{"formula": "SiO2 (amorphous, dried, strained and exposed Si, free OH: 1.4/nm²)", "case": "O atom (bonded to H and C; accepting an H bond from O, donating an H bond to O) of intact adsorbed tBuCOOH, surface concentration Γ = 0.69 nm⁻²", "xc": "r²SCAN ΔSCF on r²SCAN+rVV10 geometries", "remark": "not checked against measurements; one small patch, and a learned potential made the glass; the surface is metastable, as it has a lower form; at best metastable, as a reacted form is lower", "core-level O 1s binding-energy shift (relative to O bonded to H and C in gaseous tBuCOOH) [eV]": 0.14, "initial-state part of the O 1s shift (relative to O bonded to H and C in gaseous tBuCOOH) [eV]": 1.50, "final-state (screening) part of the O 1s shift (relative to O bonded to H and C in gaseous tBuCOOH) [eV]": -1.36}